PBEsol gives a neutral P vacancy (site 2 of 3) in In2PAs (Pmm2) (32-atom cell) (remark: doubtful) a net spin moment of the cell of 0.103 μB and a largest spin moment on one atom of 0.007 μB.

TM gives Hf8C3N2 (C2/m, no. 12) a density of states within about 0.4 eV of the Fermi level of 0.387 states/eV per atom.

HSE06 gives a P_{O} center (site 1 of 3) in LaB3O6 (C2/c, no. 15) (1 in 36) a calculated widest gap near the Fermi level of 2.783 eV, a calculated gap between filled and empty levels of 2.783 eV, a net spin moment of the cell of 1 μB and a largest spin moment on one atom of 0.309 μB.

BLYP predicts that the (100) facet of LaCuCoP2 (lanthanum copper cobalt phosphide) (I-4m2, no. 119) (7.9 Å film) has a work function of 3.31 eV.

PBEsol predicts that Pd substituting for Rh (site 1 of 2) in La8Rh5Co (I-4) (1 in 10) has a density of states within about 0.4 eV of the Fermi level of 0.597 states/eV per atom.

SG4 gives Ti12Cu3Ni (I4/mmm) a density of states within about 0.4 eV of the Fermi level of 1.101 states/eV per atom.

HSE06 gives Al3Ga3S6TeSe2 (Cm, no. 8) a mean distance from Se to its 2 nearest neighbours of 2.320 Å and a mean distance from Te to its 2 nearest neighbours of 2.517 Å.

HSE06 gives Hf3Rh2PdGaAl2 (010) (Amm2, no. 38) (18.6 Å film) (remark: doubtful: it includes the strain energy of another functional's geometry) a surface energy of 2.39 J/m2.